- σ-Ni2P2O7 in P21/c, (010) surface, 9.8 Å film: DFT-r2SCAN (remark: not the ground state) largest spin moment on one atom 1.728 μB
- Ga8N3P3Sb2 in Cm, Fe substitutional on Ga (site 3 of 8), 12.5% Fe doping: DFT-r2SCAN lattice constant a 24.45 Å, lattice constant b 3.560 Å, lattice constant c 7.088 Å, mean distance from the doped site to its 2 nearest neighbours 2.001 Å, change in volume per atom -3.610 %
- Mn2Hg5 in P4/mbm, (100) surface, 9.7 Å film: DFT (LDA) work function 3.23 eV
- PbFe2SnO6 in Pmn2_1: SevenNet-l3i5 (machine-learned potential) (remark: not the ground state) bulk modulus 146 GPa
- TaWGe in P-62m, (10-10) surface, 18.3 Å film: v2-sregTM work function 4.65 eV
- BaMn2Al9 in P6/mmm, Sn substitutional on Al (2-fold site), 3.7% Sn doping: DFT-PBEsol lattice constant a 8.116 Å, lattice constant c 3.875 Å, mean distance from the doped site to its 2 nearest neighbours 2.416 Å, change in volume per atom 1.176 %
- Pt9Pd2Au in P4/mmm: AM05 density of states within about 0.4 eV of the Fermi level 1.510 states/eV per atom
- Ba2N2F (010) surface in C2/c, film thickness 8.2 Å: BLYP ionization potential 0.43 eV
- NbWMoCu in F-43m: mBJ calculated gap between filled and empty levels 0.000 eV
- Pb3SSeTe (010) surface in P2_1/m, film thickness 8.7 Å: PET-MAD-S 1.6 (machine-learned potential) surface energy 0.26 J/m²
- Ca3Cu2Al7 in C2/m, Ag substitutional on Cu, on 1 of 6 sublattice sites: DFT-PBEsol density of states within about 0.4 eV of the Fermi level 0.390 states/eV per atom
- half-Heusler TaCoSn in F-43m, P substitutional on Sn, on 1 of 8 sublattice sites: DFT-PBEsol (remark: doubtful: the moment doesn't fit the electron count, so bands are partly filled on this k-mesh) net spin moment of the cell 0.720 μB, largest spin moment on one atom 0.076 μB
- Ag3Zn2F8 (110) surface in C2/m, film thickness 11.1 Å: DFT-r2SCAN ionization potential 7.24 eV
- Sc2Ni5Cu5 in Pmmm, Ti substitutional on Sc (next to 10 Cu and 8 Ni), on 1 of 4 sublattice sites: r2SCAN+SOC substitution energy 1.47 eV
- YAuBi2 in P4/mmm, Pb substitutional on Bi, on 1 of 16 sublattice sites: DFT-r2SCAN (remark: doubtful: the cells may differ in a second way, such as a distortion that only some of them made, so their differences needn't come from the stated change) lattice constant a 4.915 Å, lattice constant c 4.288 Å, mean distance from the doped site to its 12 nearest neighbours 3.353 Å, change in volume per atom 0.646 %
- CdGa2HfO6 in P-3m1, (10-10) surface, 8.9 Å film: HSEsol calculated smallest direct gap 2.802 eV
- UPtGa in P-62m: HISS density of states within about 0.4 eV of the Fermi level 0.375 states/eV per atom, spin polarisation near the Fermi level 13.34 %, largest spin moment on one atom 1.984 μB
- Ta2Ti2Cu3 in P3m1: PET-OMAD-S (machine-learned potential) bulk modulus 154 GPa
- TiTe2 in P6_3mc, two-dimensional structure, N = 4 layers: DFT (LDA) density of states within about 0.2 eV of the Fermi level 0.522 states/eV per atom
- MgPt2In in I4/mmm, (100) surface, 6.2 Å film: HISS (remark: doubtful: it includes the strain energy of another functional's geometry) surface energy 1.36 J/m²
- PtGaGe in F-43m: v2-sregTM calculated band gap 0.00 eV
- VNbO4 (001) surface in I4_1/a, film thickness 12.6 Å: DFT-HSE06 (remark: doubtful: it includes the strain energy of another functional's geometry) surface energy 0.29 J/m²
- Sn5Ge3O8 in Pmm2, two-dimensional structure, layer number N = 1: rev-vdW-DF2 cleavage energy 0.43 J/m²
- Fe2Zr3Si4, slab cut parallel to the (010) plane, thickness ≈ 8 Å, indices referred to the ordered cell, Mn substituted for the outermost Fe: DFT-HSE06 net magnetic moment 0.66 μB per atom
- W3Mo2S7Se3 in Cm, two-dimensional structure, layer number N = 1: DFT-r2SCAN (remark: doubtful) hole mass (harmonic mean over directions) 0.482 m_e
- BaCaIr2N2 in P-4m2, Na substitutional on Ca, on 1 of 4 sublattice sites: DFT-HSE06 (remark: doubtful) substitution energy 2.42 eV
- 211 MAX phase Nb2AlC, Y substitutional on Nb, on 1 of 16 sublattice sites: PET-OMAD-S (machine-learned potential) substitution energy 0.76 eV
- HfSnS3Te in P3m1: BEEF-vdW (remark: doubtful) density of states within about 0.4 eV of the Fermi level 0.327 states/eV per atom
- In2Ge2O7 in Fd-3m, Ni substitutional on In, on 1 of 8 sublattice sites: r2SCAN+rVV10 net spin moment of the cell 3 μB, largest spin moment on one atom 1.912 μB
- MgNiSn2 in Cmmm: GAM (remark: doubtful: it includes the strain energy of another functional's geometry) formation energy 0.09 eV per atom
- PdFe4Ni2 in P-1: MACE-MPA-0 (machine-learned potential) volume 12.3 Å³ per atom
- ZrRu2Si2 (100) surface in I4/mmm, film thickness 6.1 Å: vdW-DF2 density of states within about 0.2 eV of the Fermi level 0.686 states/eV per atom